Calculated properties

At the DFT-r2SCAN level, Sr3LaScN4 [P21/c] shows a heat of formation of -1.2 eV/atom. At the G0W0@HSE06 with spin-orbit coupling level, BaIn2Sb2 [R-3m] (start: HSE06) shows a G0W0 class margin of 0.26 eV, an E_inv (G0W0, negative for inverted bands) of -0.26 eV and a lasting inversion energy from one-shot GW of -0.26 eV. According to DFT-r2SCAN, Ag2Se [C2/m] has a density of 6.33 g/cc, a decomposition energy (negative if stable) of 19 meV per atom and an atomization energy per atom of 2.87 eV/atom. As measured, Ag2Se (P212121) has a density of 8 g/cm³ and a cohesive energy of 2.91 eV per atom (heats of formation). At the DFT-r2SCAN level, NaSiBO4 (0001) [P63] (remark: may be polar) shows a surface energy per unit area of 1.2 J m⁻².